the gas-phase abstraction SiH3N(CH3)2 + H → SiH2N(CH3)2 + H2
functional: transition-state theory with Eckart tunneling on r2SCAN-D4//ωB97X-D3(BJ)
common logarithm of the high-pressure limiting rate coefficient in cm³ molecule⁻¹ s⁻¹ at 100 °C: -8.9
common logarithm of the high-pressure limiting rate coefficient in cm³ molecule⁻¹ s⁻¹ at 200 °C: -9.1
common logarithm of the high-pressure limiting rate coefficient in cm³ molecule⁻¹ s⁻¹ at 300 °C: -9.3
common logarithm of the high-pressure limiting rate coefficient in cm³ molecule⁻¹ s⁻¹ at 400 °C: -9.4

gas-phase reaction RuO4 + HOSiH2OSiH2OH → RuO3(OSiH2OSiH2OH)(OH), path: proton relay through the neighboring OH; second reactant: a molecular model of a pair of neighbouring silanols; surface modeled: silica
functional: transition-state theory with Eckart tunneling on r2SCAN-D4//ωB97X-D3(BJ)
remark: not checked against measurements; the direct proton transfer may be lower
common logarithm of the high-pressure limiting rate coefficient in cm³ molecule⁻¹ s⁻¹ at 100 °C: -30.1
common logarithm of the high-pressure limiting rate coefficient in cm³ molecule⁻¹ s⁻¹ at 200 °C: -27.1
common logarithm of the high-pressure limiting rate coefficient in cm³ molecule⁻¹ s⁻¹ at 300 °C: -25.2
common logarithm of the high-pressure limiting rate coefficient in cm³ molecule⁻¹ s⁻¹ at 400 °C: -23.8